First-principles data

monoclinic WTi2S6 (space group No. 12); PBEsol+DMFT; maximum PM-phase persistent d-shell moment 0.077 μB; largest instantaneous d-shell magnetic moment 1.482 μB; mass enhancement m*/m 1.045
tetragonal Fe3Ni5 (space group No. 123); PBEsol+DMFT; maximum PM-phase persistent d-shell moment 2.110 μB; largest instantaneous d-shell magnetic moment 2.521 μB
trigonal PdCu2Te6 (space group No. 162), (0001) in-plane biaxial strain of +1%; PBEsol+DMFT; maximum PM-phase persistent d-shell moment 0.025 μB; largest instantaneous d-shell magnetic moment 0.810 μB; mass enhancement m*/m 1.005
orthorhombic MnAu2In (space group No. 47); PBEsol+DMFT; maximum PM-phase persistent d-shell moment 3.724 μB; largest instantaneous d-shell magnetic moment 3.819 μB
hexagonal MnNiGa (space group No. 194); PBEsol+DMFT; maximum PM-phase persistent d-shell moment 3.161 μB; largest instantaneous d-shell magnetic moment 3.405 μB
orthorhombic AuCu2GaS4 (space group No. 40); PBEsol+DMFT; maximum PM-phase persistent d-shell moment 0.017 μB; largest instantaneous d-shell magnetic moment 0.404 μB; mass enhancement m*/m 1.006
orthorhombic MnCoSi (space group Pnma), +1% biaxial strain in the (001) plane; PBEsol+DMFT; maximum PM-phase persistent d-shell moment 2.665 μB; largest instantaneous d-shell magnetic moment 3.043 μB
Hf5Mn4Ru (space group P4/mmm); PBEsol+DMFT; maximum PM-phase persistent d-shell moment 0.722 μB; largest instantaneous d-shell magnetic moment 2.011 μB; mass enhancement m*/m 1.544
triclinic C16Co2F24S8 (space group No. 2); PBEsol+DMFT; maximum PM-phase persistent d-shell moment 0.066 μB; largest instantaneous d-shell magnetic moment 1.304 μB
ilmenite-type nickel(II) titanate, ordered R-3 structure with 25% unlike-atom pairs; PBEsol+DMFT; maximum PM-phase persistent d-shell moment 1.845 μB; largest instantaneous d-shell magnetic moment 1.891 μB
cubic CoNi3S4 (space group No. 215); PBEsol+DMFT; maximum PM-phase persistent d-shell moment 0.356 μB; largest instantaneous d-shell magnetic moment 1.527 μB; mass enhancement m*/m 1.389
rhombohedral Ru3Ir2Co2 (space group No. 166); PBEsol+DMFT; maximum PM-phase persistent d-shell moment 0.572 μB; largest instantaneous d-shell magnetic moment 1.594 μB; mass enhancement m*/m 1.525
tetragonal CoAu7Si2 (space group No. 139); PBEsol+DMFT; maximum PM-phase persistent d-shell moment 1.927 μB; largest instantaneous d-shell magnetic moment 1.988 μB
paramontroseite vanadium dioxide (space group No. 62), +2% uniaxial deformation along [001]; PBEsol+DMFT; maximum PM-phase persistent d-shell moment 0.710 μB; largest instantaneous d-shell magnetic moment 1.585 μB; mass enhancement m*/m 2.150
hexagonal RbTiBr3 (space group No. 194), -2.4% equibiaxial strain in (11-20), other strain components zero; PBEsol+DMFT; maximum PM-phase persistent d-shell moment 1.323 μB; largest instantaneous d-shell magnetic moment 1.823 μB; mass enhancement m*/m 3.436
cubic TaCo (space group No. 221), (001) in-plane biaxial strain of -3%; PBEsol+DMFT (remark: not the ground state); maximum PM-phase persistent d-shell moment 0.595 μB; largest instantaneous d-shell magnetic moment 1.528 μB; mass enhancement m*/m 1.756
orthorhombic Mn3FePd2Ni6 (space group No. 25); PBEsol+DMFT; maximum PM-phase persistent d-shell moment 3.621 μB; largest instantaneous d-shell magnetic moment 3.762 μB
pyrite-type palladium diselenide; PBEsol+DMFT; maximum PM-phase persistent d-shell moment 0.074 μB; largest instantaneous d-shell magnetic moment 0.895 μB; mass enhancement m*/m 1.086
orthorhombic MnCo (space group No. 65); PBEsol+DMFT (remark: not the ground state); maximum PM-phase persistent d-shell moment 1.383 μB; largest instantaneous d-shell magnetic moment 2.440 μB; mass enhancement m*/m 2.326
rhombohedral Ti2PSe2 (space group No. 166); PBEsol+DMFT; maximum PM-phase persistent d-shell moment 0.064 μB; largest instantaneous d-shell magnetic moment 1.551 μB; mass enhancement m*/m 1.122
NiSi (space group Pmmn); PBEsol+DMFT; maximum PM-phase persistent d-shell moment 0.000 μB; largest instantaneous d-shell magnetic moment 0.968 μB; mass enhancement m*/m 1.113
CaCoSn2 (space group P4/nmm), at 6 GPa; PBEsol+DMFT; maximum PM-phase persistent d-shell moment 0.267 μB; largest instantaneous d-shell magnetic moment 1.401 μB; mass enhancement m*/m 1.308
MnB4 (space group Immm), +4.5% shear strain between [001] and [100]; PBEsol+DMFT; maximum PM-phase persistent d-shell moment 0.456 μB; largest instantaneous d-shell magnetic moment 1.802 μB; mass enhancement m*/m 1.995
hexagonal VSe (vanadium monoselenide) (space group No. 194), +1.6% uniaxial deformation along [1-100]; PBEsol+DMFT (remark: not the ground state); maximum PM-phase persistent d-shell moment 2.949 μB; largest instantaneous d-shell magnetic moment 3.099 μB
tetragonal Hf4NbC4 (space group No. 87), (001) in-plane biaxial strain of -3%; PBEsol+DMFT; maximum PM-phase persistent d-shell moment 0.150 μB; largest instantaneous d-shell magnetic moment 1.658 μB; mass enhancement m*/m 1.048
tetragonal Co4Ni3Ga (space group No. 139), (001) in-plane biaxial strain of +0.5%; PBEsol+DMFT; maximum PM-phase persistent d-shell moment 0.894 μB; largest instantaneous d-shell magnetic moment 1.618 μB; mass enhancement m*/m 2.353
Fe2Co2Pd3 (space group R3m), +0.8% biaxial strain in the (0001) plane; PBEsol+DMFT; maximum PM-phase persistent d-shell moment 2.581 μB; largest instantaneous d-shell magnetic moment 2.814 μB
monoclinic FePt3Co8 (space group No. 10); PBEsol+DMFT; maximum PM-phase persistent d-shell moment 2.254 μB; largest instantaneous d-shell magnetic moment 2.619 μB
tetragonal CoCu3Pt4 (space group No. 123); PBEsol+DMFT; maximum PM-phase persistent d-shell moment 1.638 μB; largest instantaneous d-shell magnetic moment 1.917 μB; mass enhancement m*/m 2.246
Mn3Fe3Pt2Ni2 (space group P4mm); PBEsol+DMFT; maximum PM-phase persistent d-shell moment 3.654 μB; largest instantaneous d-shell magnetic moment 3.795 μB
tetragonal ordered Ta0.5Nb0.5Sn2 (space group No. 97), (110) in-plane biaxial strain of +1.5%; PBEsol+DMFT; maximum PM-phase persistent d-shell moment 0.164 μB; largest instantaneous d-shell magnetic moment 1.733 μB; mass enhancement m*/m 1.053
orthorhombic MnCr6Al6 (space group No. 71); PBEsol+DMFT; maximum PM-phase persistent d-shell moment 3.391 μB; largest instantaneous d-shell magnetic moment 3.584 μB